Computed values

[r2SCAN with half a core hole] InGaZnO4 (amorphous, low density, 5.53 g/cm³), O atom (of a hydroxyl; neighbours Ga at 2.12 Å (which has 5 O), In at 2.23 Å (6 O), In at 2.27 Å (5 O); H at 0.964 Å; 0.96 Å from the defect) at interstitial H (charge +1; as a hydroxyl; nearest metals In at 2.6 Å, Ga at 2.6 Å, In at 3.0 Å, Ga at 3.0 Å and Zn at 3.5 Å), broadening = 1 eV, energy calibrated to expt. ZnO peak (remark: such values missed their lab check; a learned potential made the glass; includes a lasting rearrangement of the glass): onset energy of the oxygen K-edge NEXAFS spectrum at the 0.25 Mb level = 533.57 eV, O K-edge absorption centroid position in the 528–548 eV window = 540.13 eV, X-ray absorption peak energy Ep (O K edge, 1st of 3 peaks) = 536.0 eV, O K-edge absorption peak energy (2nd of 3 peaks) = 539.1 eV, energy position of peak 3 of 3 in the O K-edge absorption spectrum = 541.9 eV